With HSE06 + spin-orbit coupling, we obtain for holes in CsSnF3 (Pnma) a Seebeck coefficient at 900 K (doping 1e+18 per cm³) of 766 μV/K, a Seebeck coefficient at 900 K (doping 1e+19 per cm³) of 568 μV/K, a Seebeck coefficient at 900 K (doping 1e+20 per cm³) of 370 μV/K and a Seebeck coefficient at 900 K (doping 1e+21 per cm³) of 178 μV/K.

Calculations on Ba2Cu(AsO4)2 (C2/m) with r2SCAN yield a rms displacement along one axis at 0 K (Ba) of 0.039 Å, a rms displacement along one axis at 0 K (Cu) of 0.042 Å, a rms displacement along one axis at 0 K (As) of 0.038 Å and a rms displacement along one axis at 0 K (O) of 0.064 Å.

With r2SCAN, we obtain for the W 4f core level of monoclinic WO3 (P21/c) (reference: tungsten, in space group 229) a binding energy from the valence band top of 33.04 eV, a binding energy shift of 1.64 eV, an initial state part of the shift of 0.19 eV and a screening part of the shift of 1.45 eV.

With r2SCAN+U, we obtain for MgCo3MnO8 (C2) (at 600 K) a lattice thermal conductivity (a) of 14 W/(m K), a lattice thermal conductivity (b) of 15 W/(m K) and a lattice thermal conductivity (c) of 8.4 W/(m K).